| compound | symmetry | case | functional | remark | result |
|---|---|---|---|---|---|
| orthorhombic F₅K₂Ti | Immm | - | PBEsol | - | net spin moment 0.1 Bohr magnetons per atom |
| orthorhombic GePtSc(001) surface | Pnma | film thickness 7.4 Å | WC | doubtful: it includes the strain energy of another functional's geometry | surface energy σ 1.9 J/m^2 |